Computed values

a rock-salt CeS(110) slab (t_film = 9.9 Å) was studied in GGA-PBEsol, where its surface energy equals 1.4 J/m2. Within LDA, a Ti2IrNiSi2(100) slab (Pmn2_1) (t_film = 7.4 Å) is found to have a work function of 4.7 eV. HfTiO4 (I4_1md) was studied in LDA (remark: doubtful: it includes the strain energy of another functional's geometry), where its energy of mixing from TiO2 and HfO2 in the P42/mnm structure equals 21.12 meV/atom. A Ti atom occupying a Nb lattice site (Ti_{Nb}) (site 2 of 3) in TaNb5N6 (P-6m2) (x_Ti = 6.67%) was studied in MS2, where its density of states within about 0.4 eV of the Fermi level equals 0.211 states/eV per atom. Within LDA, the (11-20) surface of HfMoN2 (P-6m2) (5.5 Å film) (remark: doubtful: it includes the strain energy of another functional's geometry) is found to have a surface energy of 1.5 J/m2. Within PBE+D3, a freestanding sheet of 2H-LaBr2 (P6_3/mmc) (N = 2 layers) is found to have a density of states within about 0.2 eV of the Fermi level of 1.452 states/eV per atom. PdAu (R-3m) was studied in GGA-PBE (remark: doubtful), where its density of states within about 0.2 eV of the Fermi level equals 0.655 states/eV per atom. A neutral Si monovacancy (V_{Si}) (site 7 of 8) in SnSi4 (Cm) (Si-rich limit, 30-atom supercell) was studied in SCAN (remark: doubtful: it includes the strain energy of another functional's geometry), where its formation energy equals 2.1 eV. A neutral Si vacancy (site 7 of 7) in SnSi7C8 (Pm) (32-atom cell, from the pure elements) was studied in r²SCAN (remark: doubtful: it includes the strain energy of another functional's geometry), where its formation energy equals 7.3 eV. Within GGA-PBE, Hf4Ni4Si3Ge (P-43m) is found to have a calculated widest gap near the Fermi level of 0.648 eV and a calculated gap between filled and empty levels of 0.648 eV. Within r²SCAN, a WTaO4(100) slab (P-42_1m) (t_film = 5.0 Å) (remark: doubtful: it includes the strain energy of another functional's geometry) is found to have a surface energy of 1.6 J/m2. The (010) surface of In2ScAlN4 (Cm) (5.2 Å film) was studied in HSEsol, where its calculated band gap equals 1.7 eV. Within r²SCAN, a LaTaO4(010) slab (C2/c) (t_film = 11.4 Å) is found to have an ionization potential of 7.1 eV. Within PET-OMat-S (machine-learned potential), a Pb atom occupying an Al lattice site (Pb_{Al}) (site 2 of 3) in Al3GaO6 (R3) (1 out of 12) is found to have a substitution energy of 8.0 eV. Within GGA-PBE, a RuRhGa2(110) slab (Fm-3m) (t_film = 6.3 Å) (remark: doubtful: it includes the strain energy of another functional's geometry) is found to have a surface energy of 1.5 J/m2. Within GGA-PBE, CuAu-type NaBi is found to have a density of states within about 0.2 eV of the Fermi level of 0.416 states/eV per atom and a mean Fermi velocity of 9.549 10⁵ m/s.